First-principles data

VCr(1 1 0) slab in No. 74, 5.8 Å thick / PBEsol / surface energy γ 3.56 J/m^2
Ag$_2$CuIn$_4$(0 0 1) slab in No. 12, 10.5 Å thick / PBEsol / surface energy γ 0.74 J/m^2
Ba2PdSn6 in P-3m1, (10-10) surface, 5.9 Å film / HSE06 (remark: doubtful: it includes the strain energy of another functional's geometry) / surface energy γ 0.38 J/m^2
Nb$_2$Sn(0 0 1) slab in No. 139, 18.1 Å thick / r2SCAN / surface energy γ 3.26 J/m^2
In$_2$AsBi(1 1 0) slab in No. 122, 9.2 Å thick / sX-LDA (remark: doubtful: it includes the strain energy of another functional's geometry) / surface energy γ 0.48 J/m^2
Zr$_3$GaN(1 1 0) slab in No. 63, 9.7 Å thick / LDA (remark: doubtful: it includes the strain energy of another functional's geometry) / surface energy γ 2.36 J/m^2
L12 ZrAl$_3$(1 1 1) slab in No. 221, 7.1 Å thick / r2SCAN / surface energy γ 1.24 J/m^2
Ca$_3$PdAl$_3$Ge$_2$(10-10) slab in No. 189, 18.0 Å thick / PET-OMAD-S (machine-learned potential) / surface energy γ 1.02 J/m^2
Y$_3$Te$_2$Se(1 1 0) slab in No. 139, 8.9 Å thick / PBEsol / surface energy γ 0.48 J/m^2
NbCoP(1 0 0) slab in No. 62, 12.1 Å thick / MACE-MPA-0 (machine-learned potential) / surface energy γ 2.58 J/m^2
MgHfZn$_2$(1 1 0) slab in No. 225, 9.1 Å thick / HSE06 (remark: doubtful: it includes the strain energy of another functional's geometry) / surface energy γ 1.33 J/m^2
Sr$_3$Co$_2$O$_4$Cl$_2$(1 0 1) slab in No. 139, 3.8 Å thick / r²SCAN+rVV10 (remark: doubtful: it includes the strain energy of another functional's geometry) / surface energy γ 0.93 J/m^2
WPt$_4$Cu$_3$(1 0 0) slab in No. 139, 5.8 Å thick / PET-OMat-S (machine-learned potential) / surface energy γ 1.99 J/m^2
Ti$_4$AgZn(1 1 0) slab in No. 123, 6.2 Å thick / r2SCAN / surface energy γ 2.09 J/m^2
CrRu$_2$(0 1 0) slab in No. 62, 6.0 Å thick / r2SCAN (remark: doubtful) / surface energy γ 2.36 J/m^2
Mg$_2$Zr$_2$Zn(1 0 1) slab in No. 139, 9.3 Å thick / LDA (remark: doubtful: it includes the strain energy of another functional's geometry) / surface energy γ 1.67 J/m^2